Computed values

DFT-PBEsol run on InB2P3 (space group Imm2), (100) surface, 5.1 Å film (remark: doubtful) finished: N(E) within ~0.2 eV of EF = 0.202 states/eV per atom